First-principles data

Hf3Co3Ge2Si (space group P-62m)
functional: PET-OMat-S (machine-learned potential)
lowest optical-branch frequency at the BZ center (negative for an imaginary mode): 53.25 cm^-1

Ti4InAl3 (space group Cmmm)
functional: PBEsol
formation energy from the elements: -0.4 eV atom⁻¹

2H-SiC (space group P63mc, no. 186), started as wurtzite
functional: non-SCC DFTB (tight binding)
energy difference ΔE with respect to the R3m phase: 11.54 meV/atom

SnSiGe2 (space group P-4m2, no. 115), -1% uniaxial strain along [100]
functional: PBE
lowest optical-branch frequency at the BZ center (negative for an imaginary mode): 67.46 cm^-1

Ga3SbB2N6 (space group P3m1, no. 156), on the lattice of Ga3AlB2N6
functional: vdW-DF-C09
electronic DOS in a window of about ±0.4 eV centered on the Fermi energy: 0.259 states/eV per atom

Hf2WTaO8 (space group Cmmm)
functional: PBEsol
remark: doubtful
electronic DOS in a window of about ±0.4 eV centered on the Fermi energy: 0.499 states/eV per atom

MgCdGaAl3O8 (space group R3m), on the lattice of MgZnGaAl3O8
functional: PBE
computed energy band gap: 3.6 eV

CoPd (space group P3m1), +1.2% uniaxial strain along [0001]
functional: PBE
lattice constant a: 2.682 angstrom
lattice parameter c: 12.96 angstrom
crystallographic density D_x: 10.20 g/cm^3
mean nearest-neighbour distance: 2.575 angstrom
shortest bond length from Co to its first coordination sphere: 2.438 angstrom
maximum distance from Co to its first-shell neighbors: 2.682 angstrom